First-principles data

Q: What does DFT-PBEsol give for Mg4NiRh intermetallic (Cmmm) (-3% biaxial strain parallel to (010), zero out-of-plane strain)?
A: The computed band gap is 0.00 eV.

Task: estimate the DFT-HSE06 result for BaBrClH (Pm) (P = 1 GPa).
Answer: computed band gap 6.35 eV

Task: estimate the DFT-PBEsol result for NbP2Sb2Ti3 (P3m1) (uniaxial [0001] strain of +3%, laterally clamped).
Answer: computed band gap 0.00 eV

Q: What does DFT-HSE06 give for InTaO4 (Cmmm) (on the lattice of GaTaO4)?
A: The computed band gap is 4.54 eV.

Q: What does HISS give for Co3Si (Pm-3m) (+1.5% biaxial strain in the (111) plane, other dimensions held)?
A: The computed band gap is 0.00 eV.
In the lab, unstrained Co3Si (phase not stated) shows a band gap of 0 eV (metallic, no gap).

Q: What does DFT-HSE06 give for cesium zinc bismuth arsenide (CsZn4BiAs2) (P4/mmm) (P = 1.5 GPa) (remark: doubtful)?
A: The computed band gap is 0.23 eV.

Task: estimate the DFT-HSE06 result for Nb6Mo4CoRu (I4/mmm).
Answer: computed band gap 0.00 eV

Q: What does DFT-HSE06 give for CuFSrTe (P4/nmm) (-2.4% [100] uniaxial strain)?
A: The computed band gap is 2.49 eV.